Computed values

1. an isolated pair of neutral K and Rb atoms, lowest electronic state found, relative to the separate atoms: scalar-relativistic LDA (remark: not checked against measurements) pair potential V(r) at r = 0.6 Å 744.1 eV, pair potential V(r) at r = 0.7 Å 468.1 eV, pair potential V(r) at r = 0.8 Å 308.9 eV, pair potential V(r) at r = 0.9 Å 206.9 eV, pair potential V(r) at r = 1 Å 139.7 eV, pair potential V(r) at r = 1.1 Å 96.07 eV
2. isolated system of one neutral tin atom and one neutral bismuth atom, lowest electronic state found, relative to the separate atoms: scalar-relativistic CCSD(T) (remark: not checked against measurements; lacks spin-orbit coupling, which matters here) pair potential V(r) at r = 1.2 Å 151.4 eV, pair potential V(r) at r = 1.3 Å 98.13 eV, pair potential V(r) at r = 1.4 Å 64.04 eV, pair potential V(r) at r = 1.5 Å 41.88 eV, pair potential V(r) at r = 1.6 Å 27.23 eV, pair potential V(r) at r = 1.8 Å 10.75 eV
3. an isolated pair of neutral C and La atoms, lowest electronic state found, relative to the separate atoms: scalar-relativistic ωB97M-V (remark: not checked against measurements) pair potential V(r) at r = 1.6 Å -3.022 eV
4. isolated system of one neutral phosphorus atom and one neutral cobalt atom, lowest electronic state found, relative to the separate atoms: scalar-relativistic Hartree-Fock (remark: not checked against measurements) pair potential V(r) at r = 1.1 Å 38.62 eV, pair potential V(r) at r = 1.2 Å 25.57 eV, pair potential V(r) at r = 1.3 Å 17.37 eV, pair potential V(r) at r = 1.4 Å 12.05 eV, pair potential V(r) at r = 1.5 Å 8.550 eV, pair potential V(r) at r = 1.6 Å 5.895 eV
5. an isolated pair of neutral Sr and Te atoms, lowest electronic state found, relative to the separate atoms: scalar-relativistic Hartree-Fock (remark: not checked against measurements) pair potential V(r) at r = 1.3 Å 86.40 eV, pair potential V(r) at r = 1.4 Å 61.17 eV, pair potential V(r) at r = 1.5 Å 43.65 eV, pair potential V(r) at r = 1.6 Å 31.29 eV, pair potential V(r) at r = 1.8 Å 16.09 eV, pair potential V(r) at r = 2 Å 7.670 eV
6. isolated system of one neutral chlorine atom and one neutral lanthanum atom, lowest electronic state found, relative to the separate atoms: scalar-relativistic PBE0 (remark: not checked against measurements) pair potential V(r) at r = 0.6 Å 942.9 eV, pair potential V(r) at r = 0.7 Å 567.8 eV, pair potential V(r) at r = 0.8 Å 367.7 eV, pair potential V(r) at r = 0.9 Å 246.2 eV, pair potential V(r) at r = 1 Å 167.9 eV, pair potential V(r) at r = 1.1 Å 114.2 eV
7. an isolated pair of neutral Zn and Pt atoms, lowest electronic state found, relative to the separate atoms: scalar-relativistic CCSD(T) (remark: not checked against measurements) pair potential V(r) at r = 0.9 Å 283.7 eV
8. isolated system of one neutral phosphorus atom and one neutral sulfur atom, lowest electronic state found, relative to the separate atoms: scalar-relativistic r2SCAN (remark: not checked against measurements) pair potential V(r) at r = 0.125 Å 11995.1 eV, pair potential V(r) at r = 0.15 Å 8764.6 eV, pair potential V(r) at r = 0.2 Å 5072.3 eV, pair potential V(r) at r = 0.25 Å 3188.4 eV, pair potential V(r) at r = 0.3 Å 2156.7 eV, pair potential V(r) at r = 0.35 Å 1559.1 eV
9. an isolated pair of neutral Co and Kr atoms, lowest electronic state found, relative to the separate atoms: scalar-relativistic MP2 (remark: not checked against measurements) pair potential V(r) at r = 2 Å 1.322 eV, pair potential V(r) at r = 2.4 Å 0.249 eV, pair potential V(r) at r = 2.6 Å 0.123 eV, pair potential V(r) at r = 2.8 Å 0.063 eV
10. isolated system of one neutral iodine atom and one neutral thallium atom, lowest electronic state found, relative to the separate atoms: scalar-relativistic MP2 (remark: not checked against measurements) pair potential V(r) at r = 1 Å 376.6 eV, pair potential V(r) at r = 1.1 Å 241.1 eV
11. isolated system of one neutral boron atom and one neutral sodium atom, lowest electronic state found, relative to the separate atoms: scalar-relativistic MP2 (remark: not checked against measurements) pair potential V(r) at r = 1.2 Å 8.968 eV, pair potential V(r) at r = 1.3 Å 6.564 eV, pair potential V(r) at r = 1.4 Å 4.707 eV, pair potential V(r) at r = 1.5 Å 3.256 eV, pair potential V(r) at r = 1.6 Å 2.138 eV, pair potential V(r) at r = 1.8 Å 0.699 eV
12. isolated system of one neutral neon atom and one neutral calcium atom, lowest electronic state found, relative to the separate atoms: scalar-relativistic Hartree-Fock (remark: not checked against measurements) pair potential V(r) at r = 2.6 Å 0.387 eV, pair potential V(r) at r = 2.8 Å 0.292 eV, pair potential V(r) at r = 3 Å 0.219 eV, pair potential V(r) at r = 3.25 Å 0.149 eV, pair potential V(r) at r = 3.5 Å 0.098 eV
13. isolated system of one neutral bromine atom and one neutral tungsten atom, lowest electronic state found, relative to the separate atoms: scalar-relativistic LDA (remark: not checked against measurements; lacks spin-orbit coupling, which matters here) pair potential V(r) at r = 1.8 Å 1.107 eV, pair potential V(r) at r = 2 Å -2.617 eV, pair potential V(r) at r = 2.2 Å -4.102 eV
14. isolated system of one neutral boron atom and one neutral osmium atom, lowest electronic state found, relative to the separate atoms: scalar-relativistic PBE0 (remark: not checked against measurements) pair potential V(r) at r = 0.5 Å 588.8 eV, pair potential V(r) at r = 0.6 Å 328.2 eV
15. isolated system of one neutral antimony atom and one neutral iridium atom, lowest electronic state found, relative to the separate atoms: scalar-relativistic PBE0 (remark: not checked against measurements; lacks spin-orbit coupling, which matters here) pair potential V(r) at r = 1.8 Å 4.505 eV, pair potential V(r) at r = 2 Å -0.990 eV, pair potential V(r) at r = 2.2 Å -2.562 eV
16. isolated neutral Re–Re atom pair, lowest electronic state found, relative to the separate atoms: scalar-relativistic Hartree-Fock (remark: not checked against measurements) pair potential V(r) at r = 1 Å 281.4 eV
17. an isolated pair of neutral S and Cl atoms, lowest electronic state found, relative to the separate atoms: scalar-relativistic LDA (remark: not checked against measurements) pair potential V(r) at r = 1 Å 72.20 eV, pair potential V(r) at r = 1.1 Å 43.54 eV, pair potential V(r) at r = 1.2 Å 24.94 eV, pair potential V(r) at r = 1.3 Å 13.16 eV, pair potential V(r) at r = 1.4 Å 5.809 eV, pair potential V(r) at r = 1.5 Å 1.305 eV
18. an isolated pair of neutral C and Ni atoms, lowest electronic state found, relative to the separate atoms: scalar-relativistic MP2 (remark: not checked against measurements; far from CCSD(T), as second order isn't enough) pair potential V(r) at r = 1 Å 12.77 eV, pair potential V(r) at r = 1.1 Å 4.043 eV, pair potential V(r) at r = 1.2 Å -1.667 eV, pair potential V(r) at r = 1.3 Å -5.215 eV, pair potential V(r) at r = 1.4 Å -7.128 eV
19. isolated system of one neutral neon atom and one neutral ruthenium atom, lowest electronic state found, relative to the separate atoms: scalar-relativistic ωB97M-V (remark: not checked against measurements) pair potential V(r) at r = 0.2 Å 8282.9 eV, pair potential V(r) at r = 0.25 Å 5122.2 eV, pair potential V(r) at r = 0.3 Å 3333.7 eV, pair potential V(r) at r = 0.35 Å 2281.0 eV, pair potential V(r) at r = 0.4 Å 1629.0 eV, pair potential V(r) at r = 0.45 Å 1194.8 eV
20. an isolated pair of neutral Zr atoms, lowest electronic state found, relative to the separate atoms: scalar-relativistic ωB97M-V (remark: not checked against measurements; the basis may hold a barely bound electron too tightly) pair potential V(r) at r = 0.35 Å 6593.8 eV
21. isolated system of one neutral chromium atom and one neutral zinc atom, lowest electronic state found, relative to the separate atoms: scalar-relativistic r2SCAN (remark: not checked against measurements) pair potential V(r) at r = 0.6 Å 625.1 eV, pair potential V(r) at r = 0.7 Å 358.4 eV, pair potential V(r) at r = 0.8 Å 218.7 eV, pair potential V(r) at r = 0.9 Å 137.8 eV, pair potential V(r) at r = 1 Å 88.31 eV, pair potential V(r) at r = 1.1 Å 57.01 eV
22. an isolated pair of neutral I and W atoms, lowest electronic state found, relative to the separate atoms: scalar-relativistic r2SCAN (remark: not checked against measurements; lacks spin-orbit coupling, which matters here) pair potential V(r) at r = 1.2 Å 134.1 eV, pair potential V(r) at r = 1.3 Å 89.91 eV, pair potential V(r) at r = 1.4 Å 60.52 eV, pair potential V(r) at r = 1.5 Å 39.79 eV, pair potential V(r) at r = 1.6 Å 25.84 eV, pair potential V(r) at r = 1.8 Å 9.653 eV
23. isolated system of one neutral vanadium atom and one neutral osmium atom, lowest electronic state found, relative to the separate atoms: scalar-relativistic CCSD(T) (remark: not checked against measurements) pair potential V(r) at r = 0.9 Å 216.6 eV
24. isolated system of one neutral potassium atom and one neutral technetium atom, lowest electronic state found, relative to the separate atoms: scalar-relativistic ωB97M-V (remark: not checked against measurements) pair potential V(r) at r = 0.25 Å 8686.2 eV, pair potential V(r) at r = 0.3 Å 5761.0 eV, pair potential V(r) at r = 0.35 Å 3985.0 eV, pair potential V(r) at r = 0.4 Å 2759.9 eV, pair potential V(r) at r = 0.45 Å 1977.0 eV, pair potential V(r) at r = 0.5 Å 1458.3 eV
25. isolated system of one neutral lanthanum atom and one neutral lutetium atom, lowest electronic state found, relative to the separate atoms: scalar-relativistic LDA (remark: not checked against measurements) pair potential V(r) at r = 0.4 Å 8472.6 eV, pair potential V(r) at r = 0.45 Å 5824.1 eV, pair potential V(r) at r = 0.5 Å 4139.0 eV, pair potential V(r) at r = 0.6 Å 2239.2 eV, pair potential V(r) at r = 0.7 Å 1264.8 eV, pair potential V(r) at r = 0.8 Å 743.9 eV
26. an isolated pair of neutral Sn and Re atoms, lowest electronic state found, relative to the separate atoms: scalar-relativistic r2SCAN (remark: not checked against measurements; lacks spin-orbit coupling, which matters here) pair potential V(r) at r = 1.1 Å 185.6 eV, pair potential V(r) at r = 1.2 Å 121.3 eV, pair potential V(r) at r = 1.3 Å 79.70 eV, pair potential V(r) at r = 1.4 Å 52.53 eV, pair potential V(r) at r = 1.5 Å 34.38 eV, pair potential V(r) at r = 1.6 Å 22.12 eV
27. isolated system of one neutral yttrium atom and one neutral tungsten atom, lowest electronic state found, relative to the separate atoms: scalar-relativistic r2SCAN (remark: not checked against measurements) pair potential V(r) at r = 0.35 Å 9739.8 eV, pair potential V(r) at r = 0.4 Å 6687.4 eV, pair potential V(r) at r = 0.45 Å 4704.6 eV, pair potential V(r) at r = 0.5 Å 3332.5 eV, pair potential V(r) at r = 0.6 Å 1747.3 eV, pair potential V(r) at r = 0.7 Å 993.8 eV
28. isolated system of one neutral tin atom and one neutral thallium atom, lowest electronic state found, relative to the separate atoms: scalar-relativistic PBE0 (remark: not checked against measurements; lacks spin-orbit coupling, which matters here) pair potential V(r) at r = 1.2 Å 145.1 eV, pair potential V(r) at r = 1.3 Å 93.78 eV, pair potential V(r) at r = 1.4 Å 60.81 eV, pair potential V(r) at r = 1.5 Å 39.53 eV, pair potential V(r) at r = 1.6 Å 25.65 eV, pair potential V(r) at r = 1.8 Å 10.46 eV
29. isolated system of one neutral oxygen atom and one neutral argon atom, lowest electronic state found, relative to the separate atoms: scalar-relativistic LDA (remark: not checked against measurements) pair potential V(r) at r = 2.4 Å -0.138 eV, pair potential V(r) at r = 2.6 Å -0.136 eV, pair potential V(r) at r = 2.8 Å -0.108 eV
30. an isolated pair of neutral Rb and Pt atoms, lowest electronic state found, relative to the separate atoms: scalar-relativistic CCSD(T) (remark: not checked against measurements; lacks spin-orbit coupling, which matters here) pair potential V(r) at r = 1.8 Å 3.803 eV, pair potential V(r) at r = 2 Å 0.072 eV, pair potential V(r) at r = 2.2 Å -1.309 eV
31. isolated system of one neutral carbon atom and one neutral copper atom, lowest electronic state found, relative to the separate atoms: scalar-relativistic Hartree-Fock (remark: not checked against measurements) pair potential V(r) at r = 0.9 Å 35.50 eV, pair potential V(r) at r = 1 Å 21.91 eV, pair potential V(r) at r = 1.1 Å 13.56 eV, pair potential V(r) at r = 1.2 Å 8.253 eV, pair potential V(r) at r = 1.3 Å 4.754 eV, pair potential V(r) at r = 1.4 Å 2.409 eV
32. isolated system of one neutral neon atom and one neutral zinc atom, lowest electronic state found, relative to the separate atoms: scalar-relativistic Hartree-Fock (remark: not checked against measurements) pair potential V(r) at r = 2.8 Å 0.171 eV, pair potential V(r) at r = 3 Å 0.105 eV